Simulation summary

## α-quartz SiO2 (space group P3_221), sodium–carbon defect pair (Na_i–C_Si), charge +1, C1 symmetry, local vibrational mode: the highest of 5, in a phonon gap
r2SCAN meta-GGA results
remark: its lab check passed, but had no case like this
vibrational frequency in the harmonic approximation: 1022 cm-1
harmonic frequency with ¹³C substituted for ¹²C at the defect C atom: 1016 cm-1
ω_harm (¹⁶O → ¹⁸O at a nearby O): 1009 cm-1

## hydrogen-terminated Si(001) 2×1 surface, band of the wag of BH2 bonded to two Ge (one mode per cell) at the reacting site after the step BH3(g) + H* → BH2* + H2(g) (at a surface Ge atom next to Ge), lateral cell size 2.4 nm²
r2SCAN+rVV10 results
remark: the product may have lower forms
vibrational frequency in the harmonic approximation: 774 cm-1
harmonic freq. (deuterated, H → D): 619 cm-1